DFT results

AgAlTe2 in I-42d, V substituting for Al, 1 in 8 | PBEsol | total magnetization of the cell: 2 μ_B | largest local magnetic moment (spin contribution): 1.946 μ_B
zinc orthosilicate phase II, Cu dopant on a Si site (Cu<sub>Si</sub>), 1 out of 4 | BEEF-vdW | total magnetization of the cell: 3 μ_B | largest local magnetic moment (spin contribution): 0.961 μ_B